Calculated properties

Al₇Pd₂Y₃ [R3̄m], Si atom occupying an Al lattice site (Si_Al) (6-fold site), with 14.3% silicon | HSE06 hybrid DFT (remark: doubtful: the average over energy may be far from the value at the Fermi level itself, and can even change the other way) | density of states within about 0.4 eV of the Fermi energy: 0.351 states/eV per atom
ZnLiPO₄ (100) [I4̄], slab thickness = 9.5 Å | optB88-vdW | CBM depth below vacuum: 3.70 eV
Pd₂ThGe₂, (100)-oriented slab, around 8 angstroms thick, outermost germanium swapped out for silicon | DFT (PBEsol) | density of states within about 0.2 eV of the Fermi energy: 0.736 states/eV per atom
LaCa₄Sr₂ (112̄0) [P3m1], slab thickness = 9.7 Å | r2SCAN meta-GGA | mean nearest-neighbor separation: 3.840 Å | slab thickness between the outermost nuclei: 8.791 Å | shortest interatomic distance: 3.298 Å
GaSBr [Pmn2₁] | rVV10 | frequency of the lowest Γ-point optical mode (negative values denote imaginary frequencies): 43.83 cm-1
wurtzite CdSe [P63mc], Sn substituting for Se, 1 in 18 | DFT (PBEsol) (remark: doubtful: the moment doesn't fit the electron count, so bands are partly filled on this k-mesh) | net magnetic moment of the simulation cell (spin only): 2.25 μB | largest single-site spin moment (m_max): 0.503 μB
RhVNb₂ [P4₂/mmc], Zr atom occupying a vanadium lattice site (Zr_V), on 1 of 8 sublattice sites | r²SCAN+SOC | density of states within about 0.4 eV of the Fermi energy: 0.880 states/eV per atom
Zn₂SiO₄-II, Mn atom occupying a Zn lattice site (Mn_Zn), on 1 of 12 sublattice sites | HISS | calculated largest gap near E_F: 4.746 eV | calculated gap between the highest occupied and lowest unoccupied levels: 4.746 eV | net magnetic moment of the simulation cell (spin only): 5 μB | largest single-site spin moment (m_max): 4.319 μB; vs measured: undoped Zn2SiO4 (willemite, R-3): band gap = 5.4 eV
Zn₂Cu₅CdAu₈ [Cm], dopants close together | r2SCAN meta-GGA | minimum distance between the two cadmium atoms: 3.478 Å
TiLi₂N₂ (112̄0) [P3̄m1], slab thickness = 9.1 Å | PET-OMat-S (machine-learned potential) | surface energy γ: 1.33 J/m^2
Al₄Ga₃As₆Sb [Imm2], neutral missing Ga atom (v_Ga) (site 2 of 3), 28-site supercell | DFT (PBEsol) (remark: doubtful) | net magnetic moment of the simulation cell (spin only): 0.333 μB | largest single-site spin moment (m_max): 0.041 μB
AuCs₅Br₄ (110) [I4/mmm], slab thickness = 14.4 Å | HSE12 | CBM depth below vacuum: 1.31 eV
W₂Zr₂C₃ (112̄0) [R3̄m], slab thickness = 7.8 Å | HSE12s (remark: doubtful: it includes the strain energy of another functional's geometry) | surface energy γ: 3.18 J/m^2
SnCd₃Se₄ (100) [I4̄2m], slab thickness = 12.5 Å | HSE06 hybrid DFT | calculated band gap E_g: 1.16 eV
TaRh5Ga4 [P4/mmm] | r²SCAN+SOC | density of states within about 0.2 eV of the Fermi energy: 0.327 states/eV per atom
BaNiGe [Cmce], (001) surface, 3.9 Å film | optPBE-vdW | CBM depth below vacuum: 3.93 eV
In₃Y₂LaSe₆ [C2/m] | PET-OMAD-S (machine-learned potential) | volume per atom: 28.2 Å³/atom
SrNi2P2 [I4/mmm], (100) surface, 7.8 Å film | HSE06 hybrid DFT (remark: doubtful: it includes the strain energy of another functional's geometry) | surface energy γ: 0.87 J/m^2
MoWIr2Rh6Ni6 [I-42m] | DFT (PBEsol) | E_f: -0.02 eV atom⁻¹
GaTi₂C MAX phase | r2SCAN meta-GGA | unit cell dimension a: 3.068 Å | unit-cell edge length c: 13.35 Å; vs measured: a = 3.07, c = 13.52 Å (MAX phase)
Fe₆SiGe₂ (101̄0) [P6̄2m], slab thickness = 5.6 Å | HSE06 hybrid DFT | density of states within about 0.2 eV of the Fermi energy: 0.284 states/eV per atom | spin polarisation near the Fermi level: 3.07 % | largest single-site spin moment (m_max): 3.071 μB
Ca2YAu3 [Cmmm], (010) surface, 15.2 Å film | PET-OMAD-S (machine-learned potential) | surface energy γ: 0.59 J/m^2
LaIrSiN [P4/nmm] | HLE17 | density of states within about 0.4 eV of the Fermi energy: 0.797 states/eV per atom
Cu₄Au [Immm] | HSE06 hybrid DFT (remark: doubtful: it includes the strain energy of another functional's geometry) | E_f: -0.02 eV atom⁻¹